perovskite BaTiO3 with 2 Al for Ti and 1 O vacancy in 8 formula units, lowest arrangement found, stress-free, space group P4mm, pseudocubic axes a ≤ b ≤ c; DFT-LDA (remark: not checked against measurements; includes local shifts around the defects); mean polar displacement of Ti along a: 0.000 Å; mean polar displacement of Ti along b: 0.000 Å; mean polar displacement of Ti along c: 0.112 Å
(La, Na) co-doped Ruddlesden-Popper Sr3Ti2O7 (2 La and 2 Na on Sr sites per 2 formula units), lowest arrangement found, stress-free, space group Cc, the ideal Ruddlesden-Popper cell's axes a ≤ b; DFT-LDA (remark: not checked against measurements; includes local shifts around the defects); mean polar displacement of Ti along a: 0.006 Å; mean polar displacement of Ti along b: 0.006 Å; mean polar displacement of Ti along c: 0.099 Å
rutile TiO2 with 2 Al for Ti and 1 O vacancy in 16 formula units, lowest arrangement found, (101) film strained 50% of the way to the lattice of SnO2, space group P1, the ideal rutile cell's axes; DFT-LDA (remark: not checked against measurements; the rutile cell can't hold a distortion that may lower it; for one orientation of the dopants; undoped rutile TiO2 comes out much too soft; includes local shifts around the defects); mean polar displacement of Ti along a: 0.018 Å; mean polar displacement of Ti along b: 0.025 Å; mean polar displacement of Ti along c: 0.042 Å
anatase TiO2 with 1 Ca for Ti and 2 interstitial H in 8 formula units, lowest arrangement found, stress-free, space group P1, the ideal anatase cell's axes a ≤ b; r2SCAN+rVV10 (remark: not checked against measurements; includes local shifts around the defects); mean polar displacement of Ti along a: 0.003 Å; mean polar displacement of Ti along b: 0.039 Å; mean polar displacement of Ti along c: 0.044 Å
Sr-site-substituted SrTiO3 in the perovskite structure (3 Ba per 4 f.u.), lowest arrangement found, (110) film at 0% biaxial strain, space group Pm, pseudocubic axes a ≤ b; DFT-LDA (remark: not checked against measurements; for one orientation of the dopants; omits the quantum motion that keeps real SrTiO3 non-polar; includes local shifts around the defects); mean polar displacement of Ti along a: 0.065 Å; mean polar displacement of Ti along b: 0.065 Å; mean polar displacement of Ti along c: 0.063 Å
rutile TiO2 with 1 Ca_Ti and 1 V_O per 12-f.u. cell, zero-stress geometry in Pm, lowest-energy atomic arrangement found, directions of the perfect rutile cell, taking a ≤ b; DFT-LDA (remark: not checked against measurements; the rutile cell is partly reconstructed; the rutile cell can't hold a distortion that may lower it; functionals disagree on whether it's polar; undoped rutile TiO2 comes out much too soft; includes local shifts around the defects); mean polar displacement of Ti along a: 0.001 Å; mean polar displacement of Ti along b: 0.001 Å; mean polar displacement of Ti along c: 0.068 Å
Sr-site-substituted SrTiO3 in the perovskite structure (4 Ba per 8 f.u.), one quasi-random cell, (111) film at +2% biaxial strain, space group Cc, pseudocubic axes a ≤ b ≤ c; DFT (PBEsol) (remark: not checked against measurements; for one orientation of the dopants; omits the quantum motion that keeps real SrTiO3 non-polar; includes local shifts around the defects); mean polar displacement of Ti along a: 0.119 Å; mean polar displacement of Ti along b: 0.107 Å; mean polar displacement of Ti along c: 0.107 Å
anatase TiO2:Al (4 Al replacing Ti, 2 O vacancies, 12-formula-unit cell), SQS, no configurational averaging, zero stress, space group: P1, axes: ideal anatase cell, a ≤ b; DFT-LDA (remark: not checked against measurements; an anion lies between two sites, so this means little; includes local shifts around the defects); mean polar displacement of Ti along a: 0.001 Å; mean polar displacement of Ti along b: 0.134 Å; mean polar displacement of Ti along c: 0.102 Å; ionic polarization from formal charges: 24.1 μC/cm²